DFT results

## Ni<sub>3</sub>Pt (I4/mmm), NSP calculation
DFT (PBEsol) results
mean density of states in a window of roughly ±0.4 eV centred on E<sub>F</sub>: 2.038 states/eV per atom
relative energy E<sub>rel</sub> (FM-initialized state taken as zero): 40.86 meV per Ni atom

## Hf2GeSiO8 (I-4)
DFT (r2SCAN) results
theoretical band-gap energy: 5.2 eV

## In2O (P-3m1)
DFT (PBEsol) results
formation energy: -0.7 eV per atom

## Rb<sub>2</sub>GeBr<sub>2</sub>I<sub>2</sub> (I4/mmm)
vdW-DF3-opt2 results
directional harmonic mean hole mass ⟨1/m<sub>h</sub>*⟩⁻¹: 0.163 m_e
polycrystalline shear modulus in the Voigt-Reuss-Hill approximation: 7.16 GPa
VRH-averaged elastic modulus E: 18.93 GPa
single-crystal elastic constant C11: 42.30 GPa
single-crystal elastic constant C12: 8.31 GPa

## VNb<sub>2</sub>TaO<sub>10</sub> (Cm), at 4 GPa
DFT (PBEsol) results
directional harmonic mean hole mass ⟨1/m<sub>h</sub>*⟩⁻¹: 1.925 m_e

## Ir7Pt (Fmm2), +1.5% uniaxial strain along [001]
PET-OMAD-S (machine-learned potential) results
energy difference ΔE with respect to the unstrained lattice: 4.806 meV/atom
σ<sub>uniaxial</sub> (tensile > 0): 6.703 GPa

## CGe<sub>8</sub>Si<sub>3</sub> (P3m1)
MS1 results
mean density of states in a window of roughly ±0.4 eV centred on E<sub>F</sub>: 0.066 states/eV per atom

## Pt<sub>6</sub>MoNb (P4/mmm), (001)-plane biaxial strain: -1.5%
LDA (VWN) results
magnetic moment per atom: 0.1 μB/atom

## Ga<sub>2</sub>ZnAg<sub>2</sub>S<sub>5</sub> (Cm), -1.5% biaxial (001) strain at constant perpendicular cell length
DFT (r2SCAN) results
electron effective mass: 0.19 m_e

## potassium cyanide (R3m)
hybrid DFT (HSE06) results
theoretical E<sub>g</sub> (direct): 7.250 eV
directional harmonic mean hole mass ⟨1/m<sub>h</sub>*⟩⁻¹: 3.574 m_e

## Cu<sub>3</sub>BeO<sub>4</sub> (P-43m)
DFT (r2SCAN) results
remark: doubtful: the cell is unstable against strain in DFT
polycrystalline shear modulus in the Voigt-Reuss-Hill approximation: 37.73 GPa
VRH-averaged elastic modulus E: 105.5 GPa
single-crystal elastic constant C11: 230.8 GPa
single-crystal elastic constant C12: 143.8 GPa
single-crystal elastic constant C44: 34.30 GPa
ν (Hill average): 0.398

## C10H10Br6IN2P (C2/m)
DFT-LDA results
volume per atom: 14 Å³/atom

## CuTiNS (R-3m)
DFT (r2SCAN) results
mean density of states in a window of roughly ±0.2 eV centred on E<sub>F</sub>: 0.141 states/eV per atom

## BeAs<sub>2</sub> (C2/c), (001)-plane biaxial strain: +0.8%
TPSSh results
theoretical band-gap energy: 1.0 eV

## MnBa<sub>2</sub>P<sub>2</sub>O<sub>8</sub> (C2/m), (001)-plane biaxial strain: -1.6%
DFT (r2SCAN) results
electron effective mass: 1.23 m_e

## Y<sub>6</sub>As<sub>2</sub>Sb<sub>3</sub>Bi (C2/m), -1.5% biaxial (001) strain at constant perpendicular cell length
PET-OMAD-S (machine-learned potential) results
energy difference ΔE with respect to the unstrained lattice: 6.025 meV/atom
average of the two in-plane principal stresses (tension taken as positive): -2.473 GPa

## Zn<sub>2</sub>OCl<sub>2</sub> (Fddd), [001] axis strained by +1.5%, remaining dimensions unchanged
DFT-LDA results
directional harmonic mean hole mass ⟨1/m<sub>h</sub>*⟩⁻¹: 1.512 m_e

## CdCu<sub>7</sub> (Fm-3m), at 20 GPa
DFT (PBEsol) results
volume per atom: 11 Å³/atom

## PtNi2Al3 (P4/mmm)
DFT (PBEsol) results
R(589 nm): 41.88 %
n(589 nm): 2.572
imaginary refractive index (589 nm): 2.223
n(193 nm): 1.825
imaginary refractive index (193 nm): 2.087

## SrO (P63/mmc), +2% biaxial strain in the (11-20) plane
HSE06+BSE results
R(589 nm): 12.63 %
n(589 nm): 2.103
experiment: unstrained SrO (rock-salt, Fm-3m): refractive index = 1.87 (at 589 nm)

## As<sub>2</sub>AlN<sub>3</sub> (Cm)
DFT (PBEsol) results
volume per atom: 13 Å³/atom

## PbCdAu<sub>2</sub>S<sub>4</sub> (Pmn2<sub>1</sub>)
DFT (PBEsol) results
volume per atom: 24 Å³/atom

## PdNiRb<sub>2</sub>Cs<sub>2</sub>Se<sub>4</sub> (Pmm2)
DFT (r2SCAN) results
formation energy: -1.0 eV per atom

## potassium tetrachloroaurate (P2<sub>1</sub>/c), uniaxial [010] strain of +1.6%
HSE06@PBE results
theoretical band-gap energy: 2.8 eV